## the reaction Ir(CH2CHCH2)3(g) + 9/2 N2H4(g) → Ir(s) + 9 HCN(g) + 12 H2(g)
ωB97M-V with measured sublimation enthalpies results
remark: this method missed its lab check
reaction enthalpy at 298 K: 6.57 eV

## reaction Rh(acac)(cod)(g) + 25/2 H2(g) → Rh(s) + 2 CO(g) + 11 CH4(g), acac: acetylacetonate, cod: 1,5-cyclooctadiene
CCSD(T) with measured sublimation enthalpies results
reaction enthalpy at 298 K: -8.12 eV

## the reaction MoOF4(g) + 2 H2O(g) → Mo(s) + 3/2 O2(g) + 4 HF(g)
CCSD(T) with measured sublimation enthalpies results
reaction enthalpy at 298 K: 7.12 eV

## RuO4(g) + 8 N2H4(g) → Ru(s) + 12 H2(g) + 8 N2(g) + 4 H2O(g)
ωB97M(2) with measured sublimation enthalpies results
remark: the same calculation in ωB97M-V missed its lab check
reaction enthalpy at 298 K: -14.79 eV